Computed values

We ran r²SCAN+rVV10 on tetragonal BaB2C2 (I4/mcm) and found that its cell volume per atom is 13.2 Å^3/atom.
When tetragonal FeAcSiH (P4/nmm) is calculated with r²SCAN, the cell volume per atom is 18.2 Å^3/atom.
We ran r²SCAN+U+rVV10 on NiSc2SbO6 (R3) and found that its cell volume per atom is 12.2 Å^3/atom.
When monoclinic Al3Au2Si5 (C2/c) is calculated with r²SCAN, the cell volume per atom is 19.3 Å^3/atom.